| Compound | Symmetry | System | Functional | Remark | Result |
|---|---|---|---|---|---|
| the Cu adatom on Al/Cu-terminated C2/m CuAl(100) | - | ideal cut, lowest-energy termination, cell with β = 125° | r²SCAN | this method missed its lab check on pure metals' adatoms; a lower form of the defect may exist; this ideal face wouldn't be stable in equilibrium | diffusion barrier E_m along [0-10] 0.21 eV; total activation energy of diffusion (E_form + E_mig) in the [0-10] direction, stoichiometric crystal at 300 °C 1.06 eV |
| amorphous HfO2 with 6.7 OH per nm² | - | reaction [C2H5O]* + HfCp(NMe2)3 → NMe2* + [C2H5O]Hf(C5H5)(NMe2)2 (HfCp(NMe2)3 = (cyclopentadienyl)tris(dimethylamido)hafnium) at a full inhibitor layer of ethanol (bound by EtOH + OH* → C2H5O* + H2O; 5.9 per nm²), 1.19 nm² cell | optB88-vdW//r2SCAN+rVV10 | not checked against measurements; one patch of a glass that a learned potential made | energy of the separated products relative to the separated reactants 0.52 eV |
| bare Cu(111) | - | Cl atom (in Al2Cl5; bonded to 2 Al) of reacted Al2Cl6 (split into Al2Cl5 (on Cu) and Cl (on Cu)), coverage 1.14 per nm² | PBEsol ΔSCF on r2SCAN+rVV10 geometries | not checked against measurements; other products may be lower | shift in Cl 2p3/2 core ionisation energy (binding energy plus adsorbate-free surface work function) relative to chlorine attached to 2 Al in Al2Cl6 gas -2.79 eV |
| beta-silicon nitride | - | defect pair of substitutional germanium on the silicon site and a silicon vacancy, charge -1, spin 1/2, about C1 symmetry, nucleus: N with 2 Si at 1.63 Å, 3.17 Å from the atom with the most spin | PBEsol on HSE06 geometries | - | ¹⁴N Fermi contact hyperfine constant 14.2 MHz; ¹⁴N dipolar HFCC A_dip (A∥ = A_iso + 2A_dip) 4.10 MHz; C_Q(¹⁴N) 0.67 MHz; site spin magnetisation (Voronoi-cell integration) 0.092 electrons |
| hydroxylated monoclinic ZrO2(-111), with 2.3 terminal OH, 2.3 bridging OH and 2.3 H2O per nm² | - | etch step *Zr + *OH + HBr(g) → *Zr-Br + H2O(g) (HBr turning OH into H2O), 1.33 nm² cell | r2SCAN+rVV10 | not checked against measurements; no saddle was found | kinetic barrier from the starting point of the reaction pathway 0.00 eV; effective activation energy E_a,eff (largest rise from any state to any subsequent state, desorption included) 1.19 eV |
| hydroxylated α-Al2O3(0001) surface with 15.3 bridging OH groups per nm² | - | C atom (in C9H17N2Zr; bonded to 3 H and N; one of 4 alike) of the adsorbed product of the step O-H* + ZrCp(NMe2)3 → O-Zr(C5H5)(NMe2)2* + HNMe2, coverage = 0.73/nm2 | HSE06 ΔSCF on r2SCAN+rVV10 geometries | its lab check passed, but had no case like this; the product may have lower forms | C 1s binding energy (referenced to the vacuum level of the adsorbate-free surface, calibrated to one measured line) 289.35 eV |
| interstitial H near the interface of SiO2 on Si(001) under 1.5% biaxial compression | - | 8.3 Å into Si from interface 1, 2 Si bonds at q = +1, 1 Si bonds at q = -1 | TASK | one site in one model; shallow levels aren't counted | ground-state charge state in the p-type limit (E_F at the Si VBM) 1 e; thermodynamically stable charge state for E_F at the Si CBM -1 e |
| one Mo atom on a free-standing 1H-MoSe2 monolayer with a top-bottom Se vacancy pair at the closest possible separation | - | at the saddle point for penetration through the sheet | r2SCAN+rVV10 | - | atom–sheet distance, measured from the sheet's mid-plane 0.41 angstrom; Q_B(Mo) 0.18 e; μ_Mo (Hirshfeld) 0.00 Bohr magnetons; net spin moment 0 Bohr magnetons; nearest-neighbor Mo-Mo distance 2.22 angstrom; shortest molybdenum–selenium distance 2.83 angstrom |
| the reaction CH2CHC* → CHCHC* + H* on Ru(0001) | - | - | rev-vdW-DF2 | not checked against measurements | reaction energy E_rxn, non-interacting separate adsorbates -0.23 eV |
| additional copper atom in the amorphous Ru72B28 matrix | - | initially placed in the largest voids and relaxed, averaged over sites | r²SCAN | this method missed its lab check; a learned potential made the glass; single hops understate the barrier to diffusion | activation energy of the lowest-barrier elementary jump 1.69 eV |
| reduced-density amorphous InGaZnO4 (ρ = 5.53 g cm⁻³) | - | O atom (bonded to 2 In and 1 Zn; to 3 In without the defect; 2.53 Å from the defect) at interstitial H (charge +1; as a hydroxyl; nearest metals Zn at 2.5 Å, In at 2.6 Å, In at 2.6 Å, In at 2.7 Å and Ga at 2.9 Å) | r²SCAN | such values missed their lab check; a learned potential made the glass | C_Q (e²qQ/h) of ¹⁷O 3.87 MHz; quadrupolar asymmetry parameter η_Q 0.73 |
| titanium nitride (TiN) | #225 | under uniaxial compression along [100], all other stress components relaxed | r²SCAN | past the first instability in r2SCAN | [010] lateral strain at a longitudinal compressive strain of 14% 3.3 %; [010] lateral strain at a longitudinal compressive strain of 16% 3.9 %; [010] lateral strain at a longitudinal compressive strain of 18% 4.9 %; [010] lateral strain at a longitudinal compressive strain of 20% 5.7 %; [010] lateral strain at a longitudinal compressive strain of 22% 6.5 %; [010] lateral strain at a longitudinal compressive strain of 24% 7.7 % |
| wurtzite-structure GaN containing 12.5 at.% beryllium and 12.5 at.% titanium relative to total cations | - | σ = 0, monodomain, single SQS configuration, Ga36Be6Ti6N48 | r2SCAN+rVV10 | not checked against measurements | piezoelectric constant e33 1.06 C/m2; piezoelectric constant e31 -0.38 C/m2; piezoelectric constant e15 -0.19 C/m2; e31,f -0.74 C/m2 |
| SiCl2F2 on the mixed nickel/silicon-terminated NiSi (111) surface | - | - | rev-vdW-DF2 | - | adsorption zero-point energy difference, adsorbed minus free state 0.02 eV; net charge of the adsorbed species by Bader analysis -0.05 e; ΔΦ (after minus before adsorption) at one adsorbate per 1.16 nm² 0.02 eV; highest adsorbate normal-mode frequency (harmonic approximation) 947 cm-1 |
| (0001) facet of LaF3 | - | reaction La* + 3 F* + C2H6(g) → La vacancy + LaF2(C2H5)(g) + HF(g) at a top La atom (originally bonded to 9 F), surface area of 1.33 nm² per cell | ωB97M-V//r2SCAN+rVV10 | r2SCAN+rVV10 missed its lab check on which materials etch | overall reaction energy, normalized per atom removed 9.29 eV |
| In-Ga-Zn oxide (amorphous, 1:1:2 metal atomic ratio) | - | O atom (bonded to 2 Ga and 1 Zn; 3.83 Å from the defect) at an O vacancy holding two H (charge 0; as two H on metals; the missing O was bonded to 2 In and 2 Zn; nearest metals Zn at 2.1 Å, Zn at 2.2 Å, In at 2.2 Å, In at 2.5 Å and Zn at 3.5 Å) | r²SCAN | not checked against measurements; a learned potential made the glass; with the core hole its sign may differ | initial-state O 1s core-level binding energy shift relative to the O average in the defect-free film 0.34 eV; initial-state O 1s core-level shift (CLS) from the same atom's binding energy in the pristine structure 0.14 eV |